DFT results

## MoZrSiGe (Pmm2, no. 25)
HSE06 hybrid DFT results
volume: 17 Å³ per atom